| formula | symmetry | case | experiment | functional | result |
|---|---|---|---|---|---|
| rhombohedral Ag₂Ba₂Te₃ | No. 166 | - | - | r²SCAN | volume 35 Å³/atom |
| NiCoSnS4 | P1 | - | - | r2SCAN+rVV10 | density 4.96 g/cm³; energy above competing phases 151 meV/atom; cohesive energy 4.06 eV/atom |
| AgAsSe3 | P21/c | - | - | r2SCAN+rVV10 | volume 25 Å³/atom |
| Co2PtS3 | P42/mmc | - | - | r2SCAN+rVV10 | net moment 0.0 μB/atom |
| hexagonal Co₄GdB | No. 191 | - | - | r²SCAN | density 8.99 g/cm³; energy above competing phases 44 meV/atom; cohesive energy 5.05 eV/atom; states at Fermi level 0.57 per eV per atom |
| tetragonal Ni₂Y₂S₅ | No. 84 | - | - | r2SCAN+rVV10 | energy of formation -1.4 eV/atom |
| monoclinic Sc₃B₄C | No. 12 | - | - | the RPA on formation and cohesion (on r2SCAN's orbitals) | formation energy by the RPA -0.78 eV per atom; cohesive energy by the RPA 5.94 eV per atom |
| orthorhombic PdNa₂Te₂ | No. 36 | - | - | r2SCAN+rVV10 | density 5.04 g/cm³; cohesive energy 3.13 eV/atom |
| orthorhombic Ge₃N₄ | No. 70 | - | Ge3N4 (rhombohedral, R-3): density 5.25 g/cm³ (pycnometry) | r²SCAN | density 4.54 g/cm³; energy above competing phases 185 meV/atom; cohesive energy 4.38 eV/atom |
| La2Rh3C2 | P2/m | - | - | r²SCAN | net moment 0.0 μB/atom |
| triclinic GaScO₂ | No. 2 | - | - | r²SCAN | density 4.73 g/cm³; energy above competing phases 95 meV/atom; cohesive energy 5.90 eV/atom; states at Fermi level 0.05 per eV per atom |
| orthorhombic FeMgLi₂O₄ | No. 20 | double counting: following, bands: pbesol, kelvin: 600 | - | PBEsol+DMFT at 600 K, paramagnetic | gap of the paramagnet by DMFT 0.7 eV; paramagnet's largest lasting local moment along one axis by DMFT 3.84 μB; largest instantaneous local moment along one axis by DMFT 3.96 μB |
| monoclinic VBi₂KO₆ | No. 9 | - | - | r2SCAN+rVV10 | volume 16 Å³/atom |
| rhombohedral HgSbSe | No. 166 | - | - | r2SCAN+D4 | bulk modulus 47 GPa |
| PSe2 | P21 | - | - | r2SCAN+rVV10 | energy of formation 0.0 eV/atom |
| Cr6Ru | P21/m | - | - | r²SCAN | density 7.41 g/cm³; energy above competing phases 25 meV/atom; cohesive energy 3.86 eV/atom; states at Fermi level 0.21 per eV per atom |
| Bi2IrSe5 | P-1 | - | - | r2SCAN+rVV10 | energy of formation -0.4 eV/atom |
| RbPt2S3 | R-3m | - | - | HSEsol | energy of formation -0.9 eV/atom |
| rhombohedral Cu₃AsP | No. 166 | - | - | r2SCAN+rVV10 | net moment 0.0 μB/atom |
| orthorhombic Pd₂CuF₆ | No. 61 | - | - | r2SCAN+rVV10 | energy of formation -1.6 eV/atom |
| tetragonal ZnAgBSe₃ | No. 82 | - | - | r2SCAN+rVV10 | net moment 0.0 μB/atom |
| monoclinic MoFe₂O₄ | No. 12 | - | - | r2SCAN+U | net moment per magnetic atom with spins free to turn 0.12 μB |
| tetragonal BeP₂S₆ | No. 122 | - | - | r²SCAN | volume 21 Å³/atom |
| InZr2SiN5 | P21/m | - | - | r²SCAN | volume 12 Å³/atom |